Calculated properties

Q: What does rev-vdW-DF2 give for the reaction CCHCHCCO* → CCHCHC* + CO* on Rh(211) (remark: not checked against measurements)?
A: The ΔrE for separately adsorbed species is -1.00 eV.

Q: What does DFT-r2SCAN give for a Zn atom (bonded to 4 O; 3.58 Å from the defect) at interstitial H (charge +1; as a hydroxyl; nearest metals Ga at 2.5 Å, Zn at 2.5 Å, Ga at 2.7 Å, Ga at 3.4 Å and In at 3.4 Å) in amorphous InGaZnO4 quenched at 270 K/ps (remark: not checked against measurements; a learned potential made the glass; without the cell's charged background, about 0.2 eV higher per unit of positive charge; with the core hole its sign may differ)?
A: The initial-state ΔBE(Zn 1s) vs. the Zn mean in the defect-free film is 0.07 eV and the initial-state ΔBE(Zn 1s) vs. the same atom without the defect is 0.12 eV.

Task: estimate the r2SCAN-D4//PBE0-D3(BJ) result for the gas-phase reaction Hf(NMe2)3(OSiH3) → Hf(NMe2)2(OSiH3) + NMe2 (remark: not checked against measurements).
Answer: BDE at 298 K 364.2 kJ/mol

Q: What does transition-state theory on r2SCAN+rVV10 give for the reaction N-Hf(NEtMe)3* + N2H4 → N-Hf(NEtMe)2(NHNH2)* + HNEtMe (co-reactant's ligand exchange; following N-H* + Hf(NEtMe)4 → N-Hf(NEtMe)3* + HNEtMe; the grafted Hf is bonded to one NH and one NH2 of the surface) on β-Si3N4(0001) surface with 6.0 NH2/nm² and 6.0 NH/nm² (1.50 nm² cell) (remark: this method missed its lab check on barriers; a higher saddle may lie on the way)?
A: The lg(k/s⁻¹), adsorbed state → TS, at 100 °C is 0.5, the lg(k/s⁻¹), adsorbed state → TS, at 200 °C is 3.2, the lg(k/s⁻¹), adsorbed state → TS, at 300 °C is 4.9 and the lg(k/s⁻¹), adsorbed state → TS, at 400 °C is 6.2.